1. Si, Al–In complex (AlSi–InSi), net spin 0 μB at charge 0 and 1 μB at charge -1: r2SCAN + one-dimensional multiphonon theory with HSE06 coupling (remark: such values missed their lab check badly, and real capture can be far faster) direct multiphonon electron capture cross-section at 300 K, charge state 0 3.3e-17 cm²
2. β-Si3N4 in P63/m, Tc on Si's site, net spin 0 μB at charge -1 and 1 μB at charge -2: DD-r2SCAN + one-dimensional multiphonon theory with HSE06 coupling (remark: a lower electronic state was found; the carrier changes its orbital on the way; from an extrapolated curve; such values missed their lab check badly, and real capture can be far faster) direct multiphonon electron capture cross-section at 300 K, charge state -1 1.6e-19 cm²
3. InP, In-site Rh (RhIn), net spin 2 μB at charge 0 and 3 μB at charge -1: r2SCAN + one-dimensional multiphonon theory with HSE06 coupling (remark: the spin is unsure; from an extrapolated curve; other routes probably dominate; such values missed their lab check badly, and real capture can be far faster) direct MPE hole capture cross section at 300 K (initial charge -1) 5.9e-20 cm²
4. HfO4Zr in Pc, #7, F–H complex (F_O–H_i), on the O site with 1 Hf + 2 Zr neighbours at a mean 2.11 Å, net spin 1 μB at charge -1 and 0 μB at charge -2: HSE06 + one-dimensional multiphonon theory (remark: one charge is never the lowest (negative U); one vibration describes it poorly; such values missed their lab check badly, and real capture can be far faster) direct multiphonon electron capture cross-section at 300 K, charge state -1 6.9e-24 cm², direct multiphonon electron capture cross-section at 450 K, charge state -1 2.3e-21 cm², direct multiphonon electron capture coefficient at 300 K for the defect in charge state -1 6e-17 cm³/s, E_σ for electron capture near 300 K, initial charge state q = -1 0.45 eV
5. wurtzite GaN in P63mc, O on N's site next to interstitial H, net spin 1 μB at charge +1 and 0 μB at charge 0, in a metastable form at charge +1: r2SCAN + one-dimensional multiphonon theory with HSE06 coupling (remark: one charge is never the lowest (negative U); the pair isn't bound at some charges; other routes probably dominate; such values missed their lab check badly, and real capture can be far faster) direct multiphonon electron capture cross-section at 300 K, charge state +1 3e-14 cm²
6. cubic In2O3, O-site Se (SeO), net spin 1 μB at charge +1 and 0 μB at charge 0: DD-r2SCAN + one-dimensional multiphonon theory with HSE06 coupling (remark: one charge is never the lowest (negative U); the host also self-traps holes; from an extrapolated curve; depends on where the coupling is taken; such values missed their lab check badly, and real capture can be far faster) direct MPE hole capture cross section at 300 K (initial charge 0) 1.2e-18 cm²
7. zinc-blende GeSi in F-43m, #216, Ga–H complex (Ga_Si–H_i), an ordered alloy, net spin 1 μB at charge -1 and 0 μB at charge -2, in a metastable form at charge -1: HSE06 + one-dimensional multiphonon theory (remark: one charge is never the lowest (negative U); the pair isn't bound at some charges; depends on the cell's size; from an extrapolated curve; other routes probably dominate; such values missed their lab check badly, and real capture can be far faster) direct MPE hole capture cross section at 300 K (initial charge -2) 6.3e-18 cm², direct MPE hole capture cross section at 150 K (initial charge -2) 1.4e-19 cm², direct MPE hole capture cross section at 450 K (initial charge -2) 7.1e-17 cm², nonradiative hole capture coefficient at 300 K, direct multiphonon emission, for a centre initially in charge state -2 1.1e-10 cm³/s, E_a(σ_p) near 300 K, q = -2 before capture 0.16 eV
8. corundum (Al2O3), Al-site As (AsAl), net spin 1 μB at charge -1 and 0 μB at charge -2: HISS + one-dimensional multiphonon theory with HSE06 coupling (remark: such values missed their lab check badly, and real capture can be far faster) direct multiphonon electron capture cross-section at 300 K, charge state -1 1.1e-19 cm²
9. quartz (O2Si) in P3221, #154, C–vacancy complex (CO–VO), net spin 1 μB at charge -1 and 0 μB at charge -2: HSE06 + one-dimensional multiphonon theory (remark: the repulsion is overstated; such values missed their lab check badly, and real capture can be far faster) direct multiphonon electron capture cross-section at 300 K, charge state -1 2.3e-18 cm², direct multiphonon electron capture cross-section at 150 K, charge state -1 1.1e-19 cm², direct multiphonon electron capture cross-section at 450 K, charge state -1 8.9e-18 cm², direct multiphonon electron capture coefficient at 300 K for the defect in charge state -1 3.9e-11 cm³/s, E_σ for electron capture near 300 K, initial charge state q = -1 0.09 eV
10. cassiterite (O2Sn), Sn-site Bi (BiSn), net spin 1 μB at charge 0 and 0 μB at charge -1: DD-r2SCAN + one-dimensional multiphonon theory with HSE06 coupling (remark: from an extrapolated curve; near or past the s-wave limit, so it only shows fast capture; such values missed their lab check badly, and real capture can be far faster) direct multiphonon electron capture cross-section at 300 K, charge state 0 1.9e-13 cm²
11. monoclinic ZrO2 in P21/c, Nb on Zr's site, net spin 1 μB at charge 0 and 2 μB at charge -1: HSE06 + one-dimensional multiphonon theory (remark: such values missed their lab check badly, and real capture can be far faster) direct multiphonon electron capture cross-section at 300 K, charge state 0 5.4e-15 cm², direct multiphonon electron capture cross-section at 150 K, charge state 0 8.1e-15 cm², direct multiphonon electron capture cross-section at 450 K, charge state 0 4e-15 cm², direct multiphonon electron capture coefficient at 300 K for the defect in charge state 0 3.6e-08 cm³/s, E_σ for electron capture near 300 K, initial charge state q = 0 -0.02 eV
12. anatase (O2Ti), Ti-site Ni (NiTi), net spin 1 μB at charge +1 and 0 μB at charge 0: HSE06 + one-dimensional multiphonon theory (remark: the same atoms are lower as another defect; a lower electronic state was found; other routes probably dominate; such values missed their lab check badly, and real capture can be far faster) direct multiphonon electron capture cross-section at 300 K, charge state +1 1.9e-22 cm², direct multiphonon electron capture cross-section at 150 K, charge state +1 4.5e-23 cm², direct multiphonon electron capture cross-section at 450 K, charge state +1 9.1e-22 cm², direct multiphonon electron capture coefficient at 300 K for the defect in charge state +1 2.4e-15 cm³/s, E_σ for electron capture near 300 K, initial charge state q = +1 0.09 eV
13. diamond (C), B-vacancy complex (BC–VC), net spin 1 μB at charge -2 and 0 μB at charge -3: DD-r2SCAN + one-dimensional multiphonon theory with HSE06 coupling (remark: the pair isn't bound at some charges; an unsure charge correction; the repulsion is overstated; such values missed their lab check badly, and real capture can be far faster) direct multiphonon electron capture cross-section at 300 K, charge state -2 1.3e-21 cm²
14. cubic Y2O3 in Ia-3, vanadium (V, which isn't a vacancy) on Y's site, on the Y site with 6 O neighbours at a mean 2.28 Å, net spin 2 μB at charge 0 and 3 μB at charge -1: r2SCAN + one-dimensional multiphonon theory with HSE06 coupling (remark: from an extrapolated curve; such values missed their lab check badly, and real capture can be far faster) direct multiphonon electron capture cross-section at 300 K, charge state 0 3.8e-15 cm²
15. wurtzite ZnO in P63mc, Cu on Zn's site next to a vacancy of Zn, net spin 2 μB at charge -1 and 1 μB at charge -2, in a metastable form at charge -1: DD-r2SCAN + one-dimensional multiphonon theory with HSE06 coupling (remark: the carrier changes its orbital on the way; from an extrapolated curve; such values missed their lab check badly, and real capture can be far faster) direct MPE hole capture cross section at 300 K (initial charge -2) 4.5e-16 cm²
16. TeZn, Te-site Cl (ClTe), net spin 1 μB at charge 0 and 0 μB at charge -1: HISS + one-dimensional multiphonon theory with HSE06 coupling (remark: one charge is never the lowest (negative U); one vibration describes it poorly; other routes probably dominate; such values missed their lab check badly, and real capture can be far faster) direct MPE hole capture cross section at 300 K (initial charge -1) 1.6e-24 cm²
17. ZrSiO4 in I41/amd, vacancy of Si, net spin 1 μB at charge -1 and 0 μB at charge -2, in a metastable form at charge -2: HSE06 + one-dimensional multiphonon theory (remark: one charge is never the lowest (negative U); one vibration describes it poorly; from an extrapolated curve; other routes probably dominate; such values missed their lab check badly, and real capture can be far faster) direct MPE hole capture cross section at 300 K (initial charge -2) 3.4e-21 cm², direct MPE hole capture cross section at 150 K (initial charge -2) 1.8e-21 cm², direct MPE hole capture cross section at 450 K (initial charge -2) 9.7e-21 cm², nonradiative hole capture coefficient at 300 K, direct multiphonon emission, for a centre initially in charge state -2 2e-14 cm³/s, E_a(σ_p) near 300 K, q = -2 before capture 0.05 eV
18. CuAu-I ordered As2GaIn in P-4m2, #115, Ga-site Pd (PdGa), net spin 1 μB at charge 0 and 0 μB at charge -1: HSE06 + one-dimensional multiphonon theory (remark: from an extrapolated curve; such values missed their lab check badly, and real capture can be far faster) direct MPE hole capture cross section at 300 K (initial charge -1) 1.4e-14 cm², direct MPE hole capture cross section at 150 K (initial charge -1) 2.6e-15 cm², direct MPE hole capture cross section at 450 K (initial charge -1) 2.5e-14 cm², nonradiative hole capture coefficient at 300 K, direct multiphonon emission, for a centre initially in charge state -1 2.4e-07 cm³/s, E_a(σ_p) near 300 K, q = -1 before capture 0.05 eV
19. monoclinic HfO2 in P21/c, #14, interstitial W (W_i), net spin 1 μB at charge -1 and 0 μB at charge -2: HSE06 + one-dimensional multiphonon theory (remark: the carrier changes its orbital on the way; such values missed their lab check badly, and real capture can be far faster) direct multiphonon electron capture cross-section at 300 K, charge state -1 2.9e-17 cm², direct multiphonon electron capture cross-section at 150 K, charge state -1 2.9e-18 cm², direct multiphonon electron capture cross-section at 450 K, charge state -1 8.2e-17 cm², direct multiphonon electron capture coefficient at 300 K for the defect in charge state -1 2.7e-10 cm³/s, E_σ for electron capture near 300 K, initial charge state q = -1 0.07 eV
20. 3C-SiC in F-43m, Co on Si's site, net spin 1 μB at charge 0 and 2 μB at charge -1, in a metastable form at charge -1: HSE06 + one-dimensional multiphonon theory (remark: from an extrapolated curve; other routes probably dominate; such values missed their lab check badly, and real capture can be far faster) direct MPE hole capture cross section at 300 K (initial charge -1) 3.6e-19 cm², direct MPE hole capture cross section at 150 K (initial charge -1) 4.4e-19 cm², direct MPE hole capture cross section at 450 K (initial charge -1) 5.5e-19 cm², nonradiative hole capture coefficient at 300 K, direct multiphonon emission, for a centre initially in charge state -1 3.2e-12 cm³/s, E_a(σ_p) near 300 K, q = -1 before capture 0.01 eV
21. CdTe, Te-site F (FTe), net spin 1 μB at charge 0 and 0 μB at charge -1: HSE06 + one-dimensional multiphonon theory (remark: one charge is never the lowest (negative U); it has rearranged away from the named sites; such values missed their lab check badly, and real capture can be far faster) direct multiphonon electron capture cross-section at 300 K, charge state 0 1e-13 cm², direct multiphonon electron capture cross-section at 150 K, charge state 0 1e-13 cm², direct multiphonon electron capture cross-section at 450 K, charge state 0 8.6e-14 cm², direct multiphonon electron capture coefficient at 300 K for the defect in charge state 0 3.8e-06 cm³/s, E_σ for electron capture near 300 K, initial charge state q = 0 -0.01 eV
22. Ge, P–P complex (PGe–PGe), net spin 0 μB at charge +2 and 1 μB at charge +1: HSE06 + one-dimensional multiphonon theory (remark: the pair isn't bound at some charges; other routes probably dominate; such values missed their lab check badly, and real capture can be far faster) direct MPE hole capture cross section at 300 K (initial charge +1) 7.2e-23 cm², direct MPE hole capture cross section at 150 K (initial charge +1) 3e-23 cm², direct MPE hole capture cross section at 450 K (initial charge +1) 8.8e-23 cm², nonradiative hole capture coefficient at 300 K, direct multiphonon emission, for a centre initially in charge state +1 1.3e-15 cm³/s, E_a(σ_p) near 300 K, q = +1 before capture 0.02 eV
23. MgO, O self-interstitial (O_i), net spin 0 μB at charge 0 and 1 μB at charge -1: DD-r2SCAN + one-dimensional multiphonon theory with HSE06 coupling (remark: a lower electronic state was found; one charge is never the lowest (negative U); from an extrapolated curve; other routes probably dominate; such values missed their lab check badly, and real capture can be far faster) direct multiphonon electron capture cross-section at 300 K, charge state 0 1.2e-21 cm²
24. hafnon (HfO4Si), Hf-site Zn (ZnHf), net spin 0 μB at charge 0 and 1 μB at charge -1, in a metastable form at charge -1: HISS + one-dimensional multiphonon theory with HSE06 coupling (remark: a lower electronic state was found; one charge is never the lowest (negative U); one vibration describes it poorly; other routes probably dominate; such values missed their lab check badly, and real capture can be far faster) direct MPE hole capture cross section at 300 K (initial charge -1) 2e-22 cm²